Formula, Space group, Functional, N(E) within ~0.2 eV of EF [states/eV per atom]
trigonal AlGaB₂N₄, P3m1, r²SCAN+rVV10, 0.314